Simulation summary

Formula, Space group, System, Functional, Remark, m_e* [m_0], lab value
ordered Ga0.8Al0.2P, Cm, +2% (001) biaxial strain, DFT (PBE), doubtful, 0.27, -
Cs1 F6 Rb1 Sn1, P3m1, -1% (10-10) biaxial strain, DFT-LDA, -, 0.66, -
Hf1 Mg2 O6 Si1, R3, -, PBEsol+U, -, 0.52, -
YCuSe2, P21/c, -, BLYP, -, 0.26, -
ZrGe2SiO8, Imm2, at 4 GPa, r2SCAN meta-GGA, -, 0.34, -
Cs1 F6 Rb2 Sc1, I4/m, +2.4% (110) biaxial strain, LAK, -, 0.52, -
B1 Cl2 O3 Rb1 Zn2, R32, -, r2SCAN meta-GGA, -, 0.49, -
Hf1 O8 Sn3, Pmm2, keeping the HfZr3O8 lattice, DFT (PBE), -, 0.22, -
high quartz (SiO2), -, -, DFT (PBEsol), -, 0.53, "SiO2 (amorphous): electron mass = 0.5 m_e (film, tunnelling effective mass, thermally grown thin oxide, Fowler-Nordheim tunnelling)"
Sc2GeSb2Se7, P-3m1, +0.75% biaxial strain in the (0001) plane, DFT-LDA, -, 0.25, -
KBe2BO3F2, R32, -, r2SCAN meta-GGA, -, 0.58, -
Al3 As7 Ga4, Cm, "Cm ordering, 48% unlike pairs", DFT (PBEsol), -, 0.06, -
Cs6 S6 Sn1 Zn1, Cm, -, DFT (PBEsol), -, 0.42, -
Mg3 S1 Se1 Te1, P3m1, +0.5% uniaxial strain parallel to [11-20], DFT (PBE), -, 0.21, -
O3 Tl1 Y1, R32, -, DFT (PBEsol), -, 0.26, -
Pb1 Se2 Zn1, P-6m2, -, r2SCAN meta-GGA, doubtful, 0.19, -